Calculated properties

* gaseous CuBr: ωB97X-D3(BJ) total dipole moment 5.46 D
* β-gallium sesquioxide, substitutional carbon on the oxygen site complexed with lithium in an interstitial position, charge 0, spin 1/2, on the O site with 4 Ga at a mean 2.01 Å, about C1 symmetry, nucleus: C with 4 Ga at 1.92 to 2.23 Å and 1 Li at 2.17 Å, part of the defect and with the most spin: r2SCAN on HSE06 geometries (remark: this charge is never the stable one; in a test radical the isotropic part was over 25% off the all-electron value) A_iso(¹³C) 110 MHz, dipolar ¹³C hyperfine coupling constant T (A∥ = a_iso + 2T) 60.1 MHz
* a-GaZnO (Ga:Zn = 1:5), Zn atom (bonded to 3 O; 2.99 Å from the defect) at an O vacancy with one H 2.8 Å away (charge -1; as H on metal; the missing O was bonded to 1 Ga and 2 Zn; the metals nearest to the vacant site are Zn at 1.5 Å, Ga at 1.6 Å, Zn at 1.9 Å, Zn at 3.2 Å and Zn at 3.5 Å): r²SCAN (remark: not checked against measurements; a learned potential made the glass; metals trap two of the electrons, and in HSE06 such forms are almost never as stable as charge +1; without the cell's charged background, about 0.2 eV higher per unit of positive charge; with the core hole its sign may differ) Zn 1s binding energy shift in the initial-state approximation, relative to the Zn mean in the pristine film 0.52 eV, initial-state contribution to the Zn 1s binding energy shift, referenced to the same atom with no defect present -0.14 eV
* reaction CH4* → CH3* + H* on Si-terminated PtSi(011) (axes b < a < c) precovered with 3.8 CH3 per nm², 1.58 nm² cell: r2SCAN+rVV10//rev-vdW-DF2 (remark: not checked against measurements) ΔE_r (each adsorbed species calculated separately) -1.23 eV
* amorphous In-Ga oxide (In:Ga = 1:2), Ga atom (bonded to 5 O; 2.56 Å from the defect) at an O vacancy holding two H (charge +2; as one H on metal and a hydroxyl; the missing O was bonded to 2 In and 1 Ga; nearest metals Ga at 1.9 Å, In at 2.7 Å, Ga at 3.0 Å, Ga at 3.2 Å and In at 3.4 Å): r²SCAN (remark: such values missed their lab check; a learned potential made the glass) quadrupole interaction constant C_Q of the ⁷¹Ga nucleus -11.3 MHz, asymmetry parameter η of the electric field gradient tensor 0.79
* gas-phase reaction Si(OCH3)3(CH2CH2CH3) + cyclo[NHSiH2NHSiH2] → Si(OCH3)2(CH2CH2CH3)(NHSiH2NHSiH2OCH3), second reactant: a molecular model of a silazane ring of two Si; surface modeled: silicon nitride: ωB97X-D3(BJ) (remark: a structure keeps a stray imaginary mode) TS entropy at 298 K and 1 bar relative to separated reactants (singlet pathway, step 1 of 2) -212.9 J/(mol K), vibrational zero-point term in H(TS) − H(separated reactants) for elementary step 1 of 2 along the singlet route 10.4 kJ/mol
* polar orthorhombic (Pca21) Hf0.5Zr0.5O2 with Mg on 6.25% of the cation sites and compensating vacancies on 3.12% of the O sites, clamped to the polar phase's (001) plane at 0% biaxial strain, in its own lowest orientation, one quasi-random Hf15Zr15Mg2O62 cell: LDA (remark: not checked against measurements) smallest of the three pseudocubic lattice parameters 5.002 Å, intermediate axis length of the pseudocubic unit cell 5.030 Å, max(a_pc, b_pc, c_pc) 5.167 Å
* bixbyite diindium trioxide (Ia-3), substitutional technetium on the indium site, charge +3, spin 1/2, on the In site with 6 O at a mean 2.19 Å, about C2 symmetry, nucleus: In with 5 O at 2.08 to 2.20 Å, 3.48 Å from the atom with the most spin, mean of 2 alike: DD-PBE0 on HSE06 geometries site spin magnetisation (Voronoi-cell integration) 0.001 electrons
* clean Mo(110), band of the up-and-down vibration of H bonded to three Mo (mixed with the in-plane vibration of H bonded to three Mo; the higher in wavenumber of 2 such; one mode per cell) at the reacting site before the step SiH2* → SiH* + H* (earlier: SiH4 dissociates at its bond to H, then the fragment gives H to the face), 1.1 nm² cell: rev-vdW-DF2 (remark: not checked against measurements) out-of-plane IR intensity per cell 0.2 km/mol
* reaction Ru(Me-amd)2(CO)2* → Ru(CH3NC(CH3)NCH2)(Me-amd)(CO)2* + H* on Al/Ru-terminated RuAl(110), Me-amd: N,N'-dimethylacetamidinate: rev-vdW-DF2 (remark: this method puts whole depositions too far uphill) ΔE_r (each adsorbed species calculated separately) -0.76 eV
* gaseous Ti(GeH3)(NMe2)3, name: tris(dimethylamido)(germyl)titanium: binary-encounter-Bethe (BEB) theory on G0W0 levels//ωB97X-D3(BJ) (remark: not checked against measurements) electron-impact TICS at 70 eV 35.7 Å², electron-impact TICS at 100 eV 34.4 Å², electron-impact TICS at 200 eV 26.9 Å², electron-impact TICS at 500 eV 15.6 Å², electron-impact TICS at 1000 eV 9.42 Å²
* a-InZnO (In:Zn = 1:3), Zn atom (bonded to 4 O; to 5 O without the defect; 3.76 Å from the defect) at interstitial H (charge -1; as H on metal; nearest metals Zn at 1.6 Å, Zn at 1.7 Å, Zn at 2.0 Å, Zn at 2.6 Å and Zn at 3.4 Å): r²SCAN (remark: not checked against measurements; a learned potential made the glass; usually not the lowest form at this charge; without the cell's charged background, about 0.2 eV higher per unit of positive charge; with the core hole its sign may differ) Zn 1s binding energy shift in the initial-state approximation, relative to the Zn mean in the pristine film -0.15 eV, initial-state contribution to the Zn 1s binding energy shift, referenced to the same atom with no defect present 0.29 eV
* the gas-phase dissociative electron attachment e⁻ + nacnac → CH3NC(CH3)CHCCH3⁻ + NMe, parent molecule: the neutral radical of the N,N'-dimethyl-2,4-pentanediiminato ligand: CCSD(T)//ωB97X-D3(BJ) (remark: not checked against measurements) thermochemical onset at 0 K 2.84 eV
* hexagonal HfB2 (hafnium diboride) (P6/mmm), platinum diffusion via vacancies, on Hf's site, paired with a vacancy of Hf, rich limits set by the pure elements or spontaneous vacancies, ignoring other compounds: optB86b-vdW on r2SCAN geometries (remark: the same calculation in r2SCAN missed its lab check; may not be converged with the cell's size; an upper bound; diffusion in real samples may be far faster) activation energy for diffusion including vacancy formation in the hafnium-rich limit 9.07 eV, activation energy for diffusion including vacancy formation in the boron-rich limit 5.94 eV
* alpha-Al2O3 (R-3c), C on Al's site next to La on Al's site, charge 0, C1 symmetry, local vibrational mode: the 2nd highest of 3: HSE06 at r2SCAN's lattice (remark: its lab check passed, but had no case like this) harmonic vibrational wavenumber 1202 cm-1
* Co on Hf's site in free-standing monolayer 1T-HfSe2: HSE06 (remark: depends on the cell's size; a hybrid suits the metal reservoir poorly; a lower bound, as the guest's own compounds aren't counted; not checked against measurements) uncharged-defect formation energy (Hf-rich, μ_Co from bulk hcp Co) 4.80 eV, uncharged-defect formation energy (Se-rich, μ_Co from bulk hcp Co) 0.15 eV
* Ta(NtBu)(NEt2)3 adsorbed on Si(110), with one H on each top Si atom, coverage 0.60 per nm², intact: r2SCAN+rVV10 adsorbate charge state from Bader charge analysis (net charge, electron gain negative) -0.02 e, shift in the local vacuum level above the surface upon adsorption -0.18 eV
* amorphous indium gallium zinc oxide with an atomic ratio of In:Ga:Zn = 2:3:1, Zn atom (bonded to 4 O; 3.90 Å from the defect) at an O vacancy holding one H (charge -1; as H on metal; the missing O was bonded to 1 In, 1 Ga and 1 Zn; nearest metals In at 1.8 Å, Zn at 2.1 Å, Ga at 2.3 Å, In at 3.2 Å and In at 3.3 Å): r²SCAN (remark: not checked against measurements; a learned potential made the glass; it may ionize in a larger cell; metals trap two of the electrons, and in HSE06 such forms are almost never as stable as charge +1; includes a lasting rearrangement of the glass; without the cell's charged background, about 0.2 eV higher per unit of positive charge; with the core hole its sign may differ) Zn 1s binding energy shift in the initial-state approximation, relative to the Zn mean in the pristine film -0.07 eV, initial-state contribution to the Zn 1s binding energy shift, referenced to the same atom with no defect present -0.17 eV
* loss of one H atom from adsorbed CH3CH2C to the surface, forming CH3CHC* and H*, on Al-terminated Ni2Al3(10-11): RPBE//rev-vdW-DF2 transition-state energy relative to the adsorbed reactant 1.19 eV
* C2H2* → CHC* + H* on D0₂₃-ZrAl3(110), Al-terminated: rev-vdW-DF2 breaking C-H bond distance at the TS 1.92 Å, transition-state imaginary-mode wavenumber with immobile slab atoms, sign dropped 767 cm-1, net Bader charge on the adsorbate in the activated complex -2.62 e, ΔE_ZPE‡ for the forward reaction -0.20 eV
* gaseous GaBr3(SMe2), name: tribromo(dimethyl sulfide)gallium: binary-encounter-Bethe (BEB) theory on G0W0 levels//ωB97X-D3(BJ) (remark: not checked against measurements) electron-impact ionization rate constant (Maxwellian EEDF, T_e = 2 eV) 8.3e-16 m³/s, electron-impact ionization rate constant (Maxwellian EEDF, T_e = 3 eV) 6.7e-15 m³/s, electron-impact ionization rate constant (Maxwellian EEDF, T_e = 5 eV) 4.1e-14 m³/s, electron-impact ionization rate constant (Maxwellian EEDF, T_e = 10 eV) 2e-13 m³/s
* 4H-carborundum, substitutional vanadium on the silicon site complexed with interstitial carbon, in its lowest form at each charge: r²SCAN (remark: not checked against measurements) ε(-/0) − E_v 1.68 eV, dε(0/-1)/dP, referenced to the VBM 0 meV/GPa, d[E_C − ε(0/-1)]/dP 2 meV/GPa
* amorphous In-Ga oxide (In:Ga = 1:1), In atom (bonded to 5 O; 3.41 Å from the defect) at an O vacancy holding one H (charge -1; as H on metal; the missing O was bonded to 2 In and 1 Ga; nearest metals Ga at 1.9 Å, In at 2.3 Å, In at 2.5 Å, In at 3.6 Å and Ga at 3.7 Å): r²SCAN (remark: not checked against measurements; a learned potential made the glass; it may ionize in a larger cell; metals trap two of the electrons, and in HSE06 such forms are almost never as stable as charge +1; without the cell's charged background, about 0.2 eV higher per unit of positive charge; with the core hole its sign may differ) In 1s binding energy shift in the initial-state approximation, relative to the In mean in the pristine film -0.22 eV, initial-state contribution to the In 1s binding energy shift, referenced to the same atom with no defect present -0.18 eV
* ZrB2 (P6/mmm), Sc on Zr's site: r²SCAN Sc Bader charge 1.56 e, Sc magnetic moment 0 μB, trace of the relaxation volume tensor -1.0 Å^3, minimum Sc-B distance 2.54 Å, minimum Sc-Zr distance 3.16 Å